Computed values

Zr2TiS4Se2 (Cm) | HSE03 | calculated smallest direct gap: 1.071 eV
RbLuO<sub>2</sub> (11-20) surface (P6<sub>3</sub>/mmc), 6.8 Å film | hybrid DFT (HSE06) | calculated smallest direct gap: 2.972 eV
MgPSe<sub>3</sub> (R-3) | r2SCAN+D3(BJ) | calculated smallest direct gap: 2.468 eV
AgTl3Te2 (P21/c) | DFT (PBEsol) | calculated smallest direct gap: 0.621 eV
Li<sub>2</sub>TlAsS<sub>4</sub> (I-42m) | rev-vdW-DF2 | calculated smallest direct gap: 1.545 eV
lisiguangite (CuPtBiS<sub>3</sub>), (001) face, 18.7 Å film | r2SCAN+D3(BJ)-ATM+SOC | calculated smallest direct gap: 0.687 eV
AuAlS<sub>2</sub> (C2/c) | hybrid DFT (HSE06) | calculated smallest direct gap: 2.067 eV
Ba<sub>2</sub>GeNAs (010) surface (P2<sub>1</sub>/m), 10.4 Å film | hybrid DFT (HSE06) | calculated smallest direct gap: 0.702 eV
Mg<sub>2</sub>Cd<sub>2</sub>ZnS<sub>5</sub> (100) surface (Imm2), 8.0 Å film | hybrid DFT (HSE06) | calculated smallest direct gap: 3.266 eV
Sr<sub>3</sub>Al<sub>2</sub>Ge<sub>4</sub> (110) surface (C2/m), 7.9 Å film | hybrid DFT (HSE06) | calculated smallest direct gap: 0.374 eV
CsCaSbCl<sub>6</sub> (11-20) surface (P312), 10.5 Å film | HSE12 | calculated smallest direct gap: 4.455 eV
Sn<sub>3</sub>As<sub>2</sub>S<sub>6</sub> (10-11) surface (P-3), 13.2 Å film | hybrid DFT (HSE06) | calculated smallest direct gap: 1.896 eV